First-principles data

| Crystal | Symmetry | System | Theory | Remark | Result |
|---|---|---|---|---|---|
| Ca2In6Mg | P-3m1 | (10-10) surface plane, 11.1 Å film | HSE12s | doubtful | DOS within ~0.2 eV of EF 0.335 states/eV per atom |
| Fe5Co | P-3m1 | - | vdW-DF2 | - | DOS within ~0.2 eV of EF 0.954 states/eV per atom; DOS spin polarization near EF 34.66 %; largest atomic spin magnetic moment 2.353 μ_B |
| AlLaPt | Pnma | (001) surface plane, 7.8 Å film | DFT-PBEsol | - | DOS within ~0.2 eV of EF 0.918 states/eV per atom |
| N2OSnTi4 | P-6m2 | (11-20) surface plane, 4.6 Å film | DFT-r2SCAN | - | DOS within ~0.2 eV of EF 0.626 states/eV per atom |
| FePt2Ta | I4/mmm | (100) surface plane, 5.7 Å film | DFT-r2SCAN | - | DOS within ~0.2 eV of EF 0.893 states/eV per atom; DOS spin polarization near EF 2.16 %; largest atomic spin magnetic moment 3.274 μ_B |
| PrRu2P2 | I4/mmm | (100) surface, 6.0 Å film | DFT-PBEsol | - | DOS within ~0.2 eV of EF 1.534 states/eV per atom; DOS spin polarization near EF 61.90 %; largest atomic spin magnetic moment 2.170 μ_B |
| Al5Cu3 | C2/m | (100) surface plane, 9.2 Å film | DFT-r2SCAN | doubtful | DOS within ~0.2 eV of EF 0.243 states/eV per atom |
| SbY2 | Pnma | (110) surface plane, 7.6 Å film | SOGGA | - | DOS within ~0.2 eV of EF 1.390 states/eV per atom |
| O6Rh2Sr | P-31m | - | DFT-PBEsol | - | DOS within ~0.2 eV of EF 0.938 states/eV per atom; DOS spin polarization near EF 4.15 %; largest atomic spin magnetic moment 0.095 μ_B |
| AlCaIr2Zr | I-4m2 | (100) surface plane, 8.4 Å film | r2SCAN+SOC | - | DOS within ~0.2 eV of EF 0.518 states/eV per atom |
| Ag5Au6Ge | Immm | (001) surface plane, 6.1 Å film | DFT-HSE06 | - | DOS within ~0.2 eV of EF 0.269 states/eV per atom |
| Al5Rh4Ti | P4/mmm | (110) surface plane, 8.3 Å film | HISS | - | DOS within ~0.2 eV of EF 0.308 states/eV per atom |